Calculations on B on Si's site near the interface of SiO2 on Si(001) (7.8 Å into the Si from interface 1) with DFT (r2SCAN) (remark: one site in one model; shallow levels aren't counted) yield a charge state stable for all Fermi levels in the Si band gap of -1 e.

With hybrid DFT (HSE06), we obtain for a Si dangling bond (backed by two Si and one O) with added CH3 near the interface of HfO2/SiO2 on Si(001) (0.5 Å deep in Si, interface 4, bottom Si(001)/SiO<sub>2</sub> interface) (remark: one site in one model; shallow levels aren't counted; a lower structure may be missing; its depth differs with its charge) a charge state stable for all Fermi levels in the Si band gap of 0.00 e.